Q: What does ωB97M-V//ωB97X-D3(BJ) give for the gas-phase dissociation SiCpH2⁻ → SiH2⁻ + Cp (remark: not checked against measurements)?
A: The ΔE_diss(0 K) is 2.59 eV.